Simulation summary

With r2SCAN meta-GGA, we obtain for antifluorite Li2Te (#225) a relative energy of the rutile phase of 118 meV per atom.